Computed values

r2SCAN+rVV10 run on C4H6N4O (#14) finished: H–N nearest-neighbor distance = 1.01 Å, C–H nearest-neighbor distance = 1.08 Å, C–O nearest-neighbor distance = 1.25 Å, C–N nearest-neighbor distance = 1.33 Å
r2SCAN run on Mg2Co5GeB2 (#127) finished: Co–B nearest-neighbor distance = 2.02 Å, Co–Ge nearest-neighbor distance = 2.43 Å, Mg–B nearest-neighbor distance = 2.49 Å
r2SCAN run on BaTeF6 (#14) finished: Te–F nearest-neighbor distance = 1.90 Å, Ba–F nearest-neighbor distance = 2.61 Å
r2SCAN+rVV10 run on C5H5BF3NO (#2) finished: H–N nearest-neighbor distance = 1.01 Å, C–H nearest-neighbor distance = 1.08 Å, C–O nearest-neighbor distance = 1.28 Å, B–F nearest-neighbor distance = 1.38 Å, nearest-neighbour spacing d(C–C) = 1.38 Å
r2SCAN+rVV10 run on GeSCl (#8) finished: Ge–Cl nearest-neighbor distance = 2.14 Å, Ge–S nearest-neighbor distance = 2.22 Å
r2SCAN+rVV10 run on C24H16Cd2N14O6 (#2) finished: C–H nearest-neighbor distance = 1.08 Å, nearest-neighbour spacing d(N–N) = 1.17 Å, O–N nearest-neighbor distance = 1.23 Å, C–N nearest-neighbor distance = 1.33 Å, Cd–N nearest-neighbor distance = 2.35 Å
r2SCAN run on CrFe14Co (#65) finished: nearest-neighbour spacing d(Fe–Fe) = 2.45 Å, Fe–Co nearest-neighbor distance = 2.46 Å, Cr–Fe nearest-neighbor distance = 2.48 Å
r2SCAN run on CaMgSn (#11) finished: Mg–Sn nearest-neighbor distance = 2.91 Å, Ca–Sn nearest-neighbor distance = 3.26 Å
r2SCAN run on V4Mn2Fe3 (#164) finished: V–Fe nearest-neighbor distance = 2.54 Å, V–Mn nearest-neighbor distance = 2.54 Å
r2SCAN run on lisitsynite (KSi2BO6) finished: B–O nearest-neighbor distance = 1.47 Å, Si–O nearest-neighbor distance = 1.59 Å, K–O nearest-neighbor distance = 2.68 Å
r2SCAN run on PuMg2CrH8 (#164) finished: Cr–H nearest-neighbor distance = 1.67 Å, Mg–H nearest-neighbor distance = 1.95 Å, Pu–H nearest-neighbor distance = 2.40 Å
r2SCAN run on Ca8P5Cl (I-4) finished: Ca–P nearest-neighbor distance = 2.82 Å, Ca–Cl nearest-neighbor distance = 2.98 Å
r2SCAN+rVV10 run on Fr4Pb3Cl10 (#139) finished: Pb–Cl nearest-neighbor distance = 2.81 Å, Fr–Cl nearest-neighbor distance = 3.45 Å
r2SCAN run on Hf5CoSn3 (#193) finished: Hf–Co nearest-neighbor distance = 2.58 Å, nearest-neighbour spacing d(Hf–Hf) = 2.88 Å, Hf–Sn nearest-neighbor distance = 2.97 Å
r2SCAN run on Na3BiSiO4(CO3) (#11) finished: C–O nearest-neighbor distance = 1.28 Å, Si–O nearest-neighbor distance = 1.63 Å, Bi–O nearest-neighbor distance = 2.20 Å, Na–O nearest-neighbor distance = 2.32 Å
r2SCAN run on KZn4SbO7 (#186) finished: Zn–O nearest-neighbor distance = 1.91 Å, Sb–O nearest-neighbor distance = 2.00 Å, K–O nearest-neighbor distance = 3.05 Å